Computed values

alpha-quartz SiO2 (P3221), As on Si's site next to a vacancy of Si
functional: DFT-r2SCAN
pairing energy (isolated defects minus complex) for As(Si)⁺¹ + Va(Si)⁻¹ -> (As(Si)-Va(Si))⁰: 2.65 eV

h-BN (#194), complex formed by C on the N site and C on the N site (C(N)–C(N))
functional: DFT-HSE06
pairing energy (isolated defects minus complex) for Fermi level at the valence band maximum: 0.04 eV
pairing energy (isolated defects minus complex) for Fermi level in the middle of the gap: -0.19 eV
pairing energy (isolated defects minus complex) for Fermi level at the conduction band minimum: -1.23 eV
pairing energy (isolated defects minus complex) for neutral defects: -0.15 eV

ZrHfO4 (#7), complex formed by La on the Hf site and La on the Zr site (La(Hf)–La(Zr)), ordered alloy
functional: DFT-r2SCAN
remark: the host may rearrange around La_Hf–La_Zr(+2); the host may rearrange around La_Hf(+1); the host may rearrange around La_Zr(+1)
pairing energy (isolated defects minus complex) for La(Hf)⁺¹ + La(Zr)⁺¹ -> (La(Hf)-La(Zr))⁺²: 0.36 eV

rutile SnO2 (#136), complex formed by In on the Sn site and Zn on the Sn site (In(Sn)–Zn(Sn))
functional: PBE0
remark: the host may rearrange around In_Sn–Zn_Sn(0)
pairing energy (isolated defects minus complex) for In(Sn)⁰ + Zn(Sn)⁰ -> (In(Sn)-Zn(Sn))⁰: 1.34 eV